Computed values

* bismuth indium telluride Bi$_4$InTe$_7$ (space group P-3m1, #164): r2SCAN+rVV10 Te 5s electron count per atom (filled states) 1.8, E$_F$-referenced center of mass of the occupied Te 5s partial DOS -11.16 eV, Te 5p electron count per atom (filled states) 4.3, E$_F$-referenced center of mass of the occupied Te 5p partial DOS -2.69 eV
* barium silver gallium telluride BaAg$_2$GaTe$_4$ (space group I-42m, #121): r2SCAN+rVV10 Ag 4d electron count per atom (filled states) 9.8, E$_F$-referenced center of mass of the occupied Ag 4d partial DOS -4.16 eV, Ba 5p electron count per atom (filled states) 6.0, E$_F$-referenced center of mass of the occupied Ba 5p partial DOS -13.16 eV, Ga 4s electron count per atom (filled states) 1.1, E$_F$-referenced center of mass of the occupied Ga 4s partial DOS -7.15 eV
* intermetallic Ti$_3$FeRh$_4$ (space group C2/m, #12): r2SCAN Ti 3d electron count per atom (filled states) 2.8, E$_F$-referenced center of mass of the occupied Ti 3d partial DOS -2.78 eV, Fe 3d electron count per atom (filled states) 6.5, E$_F$-referenced center of mass of the occupied Fe 3d partial DOS -3.22 eV, Rh 4d electron count per atom (filled states) 8.3, E$_F$-referenced center of mass of the occupied Rh 4d partial DOS -3.36 eV
* Gd2AgAl3 (space group R-3m): r2SCAN Al 3p electron count per atom (filled states) 2.3, E$_F$-referenced center of mass of the occupied Al 3p partial DOS -2.92 eV
* barium strontium manganese telluride BaSrMnTe$_3$ (space group Pnma, #62): r2SCAN+rVV10 Ba 5p electron count per atom (filled states) 6.0, band center ε_5p − E$_{VBM}$ of occupied Ba states -12.92 eV, Mn 3d electron count per atom (filled states) 5.4, band center ε_3d − E$_{VBM}$ of occupied Mn states -2.93 eV, Te 5s electron count per atom (filled states) 1.8, band center ε_5s − E$_{VBM}$ of occupied Te states -10.18 eV
* ZnMnP$_2$O$_7$ (space group P-1, #2): r2SCAN+U O 2p electron count per atom (filled states) 5.1, band center ε_2p − E$_{VBM}$ of occupied O states -4.28 eV
* scandium hafnium antimonide ScHf$_2$Sb (space group Cmcm, #63): r2SCAN Sc 3d electron count per atom (filled states) 1.9, E$_F$-referenced center of mass of the occupied Sc 3d partial DOS -1.70 eV, Hf 5d electron count per atom (filled states) 3.1, E$_F$-referenced center of mass of the occupied Hf 5d partial DOS -1.80 eV, Sb 5s electron count per atom (filled states) 1.5, E$_F$-referenced center of mass of the occupied Sb 5s partial DOS -10.21 eV
* intermetallic BaLa$_2$Mg$_9$ (space group R-3m, #166): r2SCAN Ba 5p electron count per atom (filled states) 6.0, E$_F$-referenced center of mass of the occupied Ba 5p partial DOS -13.92 eV, La 5d electron count per atom (filled states) 2.8, E$_F$-referenced center of mass of the occupied La 5d partial DOS -1.07 eV, La 4f electron count per atom (filled states) 0.1, E$_F$-referenced center of mass of the occupied La 4f partial DOS -0.60 eV
* K$_2$PdBrCl$_3$ (space group Amm2, #38): r2SCAN+rVV10 Cl 3p electron count per atom (filled states) 5.6, band center ε_3p − E$_{VBM}$ of occupied Cl states -2.44 eV
* cesium lead mercury oxide Cs$_2$PbHgO$_4$ (space group C2, #5): r2SCAN Hg 5d electron count per atom (filled states) 9.7, band center ε_5d − E$_{VBM}$ of occupied Hg states -5.24 eV, O 2p electron count per atom (filled states) 5.0, band center ε_2p − E$_{VBM}$ of occupied O states -1.32 eV
* CaAcAl3O7 (space group Cmm2): r2SCAN O 2p electron count per atom (filled states) 5.2, band center ε_2p − E$_{VBM}$ of occupied O states -1.85 eV
* strontium nickel arsenide SrNi$_6$As$_2$ (space group P4/mmm, #123): r2SCAN Ni 3d electron count per atom (filled states) 8.9, E$_F$-referenced center of mass of the occupied Ni 3d partial DOS -1.91 eV, As 4s electron count per atom (filled states) 1.7, E$_F$-referenced center of mass of the occupied As 4s partial DOS -11.79 eV, As 4p electron count per atom (filled states) 4.1, E$_F$-referenced center of mass of the occupied As 4p partial DOS -4.03 eV
* intermetallic La$_5$RhZn$_2$ (space group Pbam, #55): r2SCAN Zn 3d electron count per atom (filled states) 9.9, E$_F$-referenced center of mass of the occupied Zn 3d partial DOS -7.05 eV
* RbAg$_2$IBr$_2$ (space group P2$_1$/m, #11): r2SCAN+rVV10 Br 4p electron count per atom (filled states) 5.6, band center ε_4p − E$_{VBM}$ of occupied Br states -1.66 eV
* CsHS$_2$O$_7$ (space group P-1, #2): r2SCAN O 2p electron count per atom (filled states) 4.8, band center ε_2p − E$_{VBM}$ of occupied O states -2.89 eV
* intermetallic Nb$_7$Rh (space group R-3m, #166): r2SCAN Nb 4d electron count per atom (filled states) 4.2, E$_F$-referenced center of mass of the occupied Nb 4d partial DOS -1.86 eV, Rh 4d electron count per atom (filled states) 8.1, E$_F$-referenced center of mass of the occupied Rh 4d partial DOS -3.08 eV